1. F-43m AlP(111)A on P63/m Si3N4(0001): r2SCAN+rVV10 work of separation 2.93 J/m², shortest distance across 1.83 Å, interface dipole -1.44 eV
2. cubic Rb2PbCl6 (110)/cubic InAs (110) stack: r2SCAN+rVV10 with HSE06 band edges valence offset (film less substrate) -2.31 eV, conduction offset (film less substrate) -0.32 eV